DFT results

Crystal  Space group  System  Functional  Remark  Result  experiment
Cs2LiCoF6  P-3m1, #164  -  PBEsol+SOC  -  highest spin moment of any atom 3.045 μ_B; maximum absolute site-resolved orbital moment m_orb 0.384 μ_B  -
VBr2I  Ama2, #40  spins up-down-up-down  r²SCAN+D3(BJ)  -  highest spin moment of any atom 1.786 μ_B; total energy difference ΔE relative to the FM-initialised state 25.20 meV per V atom  -
Li2InNiF8  Cmmm  at 3 GPa  HSE06 hybrid DFT  -  highest spin moment of any atom 0.896 μ_B  -
BaCu3O4  Cmmm  -  r²SCAN-L  doubtful  highest spin moment of any atom 0.476 μ_B  -
Mn2GeSe4  I-42m  -1.6% uniaxial strain along [001]  DFT (PBEsol)  -  highest spin moment of any atom 3.891 μ_B; E_MCA (positive: easy axis, negative: easy plane) -0.102 meV/atom; MAE per unit volume (positive for easy-axis anisotropy) -0.683 MJ/m³; local orbital moment on the most magnetic species 0.017 μ_B; strain energy Es 0.358 meV/atom  -
BaVO2H  P4/mmm, #123  on the lattice of SrVO2H  r2SCAN meta-GGA  -  highest spin moment of any atom 1.674 μ_B  -
strontium iron molybdate  P4/mmm, #123  P4/mmm order with 67% unlike pairs  HSE06 hybrid DFT  doubtful  highest spin moment of any atom 4.141 μ_B  -
MgMnMo2O8  P2  -  SCAN0  -  highest spin moment of any atom 4.572 μ_B  -
VPt3Se6Te2  P3m1, #156  -2% uniaxial strain along [11-20]  HSE06+D3(BJ)  -  highest spin moment of any atom 1.941 μ_B  -
BaTaRhO6  P312, #149  -  HSE06 hybrid DFT  -  highest spin moment of any atom 1.230 μ_B  -
RbNiVO4  Pnma, #62  -  r2SCAN meta-GGA  -  highest spin moment of any atom 1.620 μ_B  -
MnC18N5H16O4  P-1, #2  +1.5% uniaxial strain along [001]  r2SCAN meta-GGA  -  highest spin moment of any atom 3.641 μ_B  -
SrCo2O3  Cmmm, #65  +3.38% shear strain between [001] and [010]  HSE03  doubtful  highest spin moment of any atom 1.711 μ_B  -
CaCrBr6  R-3, #148  -  r2SCAN meta-GGA  doubtful: two programs disagree under PBEsol  highest spin moment of any atom 2.819 μ_B  -
TaMnSe5  P2_1/m, #11  +1.5% uniaxial strain along [010], other dimensions held  HSE12s  not the ground state  highest spin moment of any atom 4.274 μ_B  -
K2BaMnV2O8  P-3m1  -2% biaxial strain in the (11-20) plane  HSE06 hybrid DFT  -  highest spin moment of any atom 4.529 μ_B  -
Ba2CuSi2O7  P-42_1m, #113  at 6 GPa  r²SCAN+rVV10  -  highest spin moment of any atom 0.700 μ_B  -
La2FeCoO6  R-3  -  SOGGA  -  highest spin moment of any atom 3.534 μ_B; median of the energy distribution of optical transitions 1.182 eV  -
Li2MnBr5  Cm, #8  -  DFT (PBEsol)  -  highest spin moment of any atom 3.619 μ_B  -
CdMnSSe  Pmm2, #25  spins ferromagnetic  SCAN+rVV10  -  highest spin moment of any atom 4.430 μ_B  -
CoHgF2  R-3m, #166  spins parallel  AM05  -  highest spin moment of any atom 2.471 μ_B  -
Sc4Fe3Pd  Cmmm  -  DFT (PBEsol)  doubtful: two programs disagree under PBEsol  highest spin moment of any atom 1.455 μ_B  -
KNp2Te6  Immm  +2% biaxial strain in the (001) plane  vdW-DF2  doubtful: the k-mesh, or the interpolation on it, may be too coarse  highest spin moment of any atom 3.387 μ_B  -
RbSmO2  R-3m  -  HSE06 hybrid DFT  -  highest spin moment of any atom 5.003 μ_B  -
MnS2  P-3m1  -  r²SCAN+rVV10  -  highest spin moment of any atom 3.164 μ_B  MnS2 (pyrite, Pa-3): ordered moment = 5 μB (for Mn)
Cu4As6N12O  I-43m  at 6 GPa  HSE06 hybrid DFT  -  highest spin moment of any atom 0.549 μ_B  -
Ag2FeGeSe4  Pmn2_1, #31  -  DFT (PBEsol)  not the ground state  highest spin moment of any atom 3.097 μ_B  -
V2MoTe6  P-6m2, #187  -  DFT-LDA  -  highest spin moment of any atom 0.757 μ_B  -
Ba2MnSe4  Fmmm, #69  -3% uniaxial strain along [100]  r2SCAN meta-GGA  not the ground state  highest spin moment of any atom 3.425 μ_B; strain energy Es 4.517 meV/atom; stress along the uniaxial loading direction (positive for tension) -1.899 GPa  -
Cs2FeBrF6  I4/mmm, #139  -2.4% uniaxial strain along [110]  LDA+U  -  highest spin moment of any atom 4.149 μ_B; strain energy Es 2.248 meV/atom; stress along the uniaxial loading direction (positive for tension) -1.721 GPa  -
rutile vanadium dioxide  P4_2/mnm, #136  spins up-up-down-down  LDA (VWN)  -  highest spin moment of any atom 0.239 μ_B; total energy difference ΔE relative to the FM-initialised state 21.11 meV per V atom  -
Na4NpO5  I4/m, #87  -  PBEsol+SOC  -  highest spin moment of any atom 0.967 μ_B; maximum absolute site-resolved orbital moment m_orb 0.620 μ_B  -